With DFT (LDA), we obtain for ordered Mg0.5Zn0.5Se (#166) (remark: doubtful: the cell is unstable against strain in DFT) a C44 of 36.73 GPa, a Voigt-Reuss-Hill Poisson ratio ν_VRH of 0.305, a longitudinal acoustic velocity (polycrystalline average) of 4.768 km/s, a polycrystalline shear wave velocity of 2.527 km/s and a Debye temperature ΘD from the average sound velocity of 314.7 K. Calculations on CdZn6Se3Te4 (R3m) with PET-MAD-S 1.6 (machine-learned potential) yield a C44 of 20.51 GPa, a Voigt-Reuss-Hill Poisson ratio ν_VRH of 0.293, a longitudinal acoustic velocity (polycrystalline average) of 3.841 km/s, a polycrystalline shear wave velocity of 2.078 km/s and a Debye temperature ΘD from the average sound velocity of 230.7 K. Calculations on Mg2Zn4SSe5 (#156) with MACE-MPA-0+D3(BJ) (machine-learned potential) yield a C44 of 17.32 GPa. With DFT (r2SCAN), we obtain for fcc Y (#225) a C44 of 27.58 GPa. Calculations on MgSnN2 (#156) with DFT (LDA) (remark: doubtful) yield a C44 of 47.70 GPa, a Voigt-Reuss-Hill Poisson ratio ν_VRH of 0.302, a longitudinal acoustic velocity (polycrystalline average) of 6.208 km/s, a polycrystalline shear wave velocity of 3.304 km/s and a Debye temperature ΘD from the average sound velocity of 455.8 K. With SevenNet-l3i5 (machine-learned potential), we obtain for Zr2HfCN2 (#156) a C44 of 139.6 GPa. With PET-OMAD-S (machine-learned potential), we obtain for Mg2PI (#156) a C44 of 5.52 GPa, a Voigt-Reuss-Hill Poisson ratio ν_VRH of 0.322, a longitudinal acoustic velocity (polycrystalline average) of 3.672 km/s, a polycrystalline shear wave velocity of 1.880 km/s and a Debye temperature ΘD from the average sound velocity of 202.9 K. With RPBE, we obtain for Ga2AlSb3 (#156) a C44 of 22.53 GPa. With PET-OMAD-S (machine-learned potential), we obtain for In2AlGaSb4 (#156) a C44 of 19.38 GPa. With MACE-MPA-0+D3(BJ) (machine-learned potential), we obtain for InGaS2 (P-6m2) a C44 of 11.03 GPa. With PET-OMat-S (machine-learned potential), we obtain for YScSn (#139) a C44 of 35.05 GPa. Calculations on InB3N4 (#215) with GFN1-xTB (tight binding) yield a C44 of 142.6 GPa, a Voigt-Reuss-Hill Poisson ratio ν_VRH of 0.287, a HV (empirical estimate) of 18.66 GPa, a longitudinal acoustic velocity (polycrystalline average) of 8.971 km/s, a polycrystalline shear wave velocity of 4.902 km/s and a Debye temperature ΘD from the average sound velocity of 807.0 K. Calculations on CoNiCu (#156) with SevenNet-0 (machine-learned potential) yield a C44 of 35.44 GPa, a Voigt-Reuss-Hill Poisson ratio ν_VRH of 0.366, a longitudinal acoustic velocity (polycrystalline average) of 5.151 km/s, a polycrystalline shear wave velocity of 2.365 km/s and a Debye temperature ΘD from the average sound velocity of 353.7 K. Calculations on Al3PAs2 (#156) with PET-MAD-S 1.6 (machine-learned potential) yield a C44 of 36.91 GPa, a Voigt-Reuss-Hill Poisson ratio ν_VRH of 0.254, a HV (empirical estimate) of 6.348 GPa, a longitudinal acoustic velocity (polycrystalline average) of 6.236 km/s, a polycrystalline shear wave velocity of 3.581 km/s and a Debye temperature ΘD from the average sound velocity of 422.0 K. With PET-OMat-S (machine-learned potential), we obtain for Sc5In2N7 (R-3m) a C44 of 94.54 GPa, a Voigt-Reuss-Hill Poisson ratio ν_VRH of 0.240, a longitudinal acoustic velocity (polycrystalline average) of 7.814 km/s, a polycrystalline shear wave velocity of 4.567 km/s and a Debye temperature ΘD from the average sound velocity of 659.5 K. With PET-OMAD-S (machine-learned potential), we obtain for GaBN2 (#156) a C44 of 127.1 GPa, a Voigt-Reuss-Hill Poisson ratio ν_VRH of 0.274, a HV (empirical estimate) of 19.40 GPa, a longitudinal acoustic velocity (polycrystalline average) of 8.866 km/s, a polycrystalline shear wave velocity of 4.946 km/s and a Debye temperature ΘD from the average sound velocity of 800.8 K.